Computed values

Crystal, Case, Functional, Remark, Initial-state O 1s core-level shift (CLS) from the mean O binding energy in the defect-free film [eV], Defect-induced initial-state shift in the O 1s binding energy of the same atom [eV]
amorphous InGaZnO4 of low density (5.53 g/cm³), "O atom (neighbours Ga at 1.86 Å (which has 4 O), Ga at 1.89 Å (3 O), Zn at 2.11 Å (3 O), Zn at 2.11 Å (4 O); 3.13 Å from the defect) at an O vacancy holding one H (charge -1; as H on metal; the missing O was bonded to 3 In and 1 Ga; nearest metals Ga at 1.9 Å, In at 2.6 Å, In at 2.7 Å, In at 3.1 Å and Ga at 3.2 Å)", r²SCAN, "not checked against measurements; a learned potential made the glass; metals trap two of the electrons, and in HSE06 such forms are almost never as stable as charge +1; includes a lasting rearrangement of the glass; without the cell's charged background, about 0.2 eV higher per unit of positive charge; with the core hole its sign may differ", 0.58, 0.42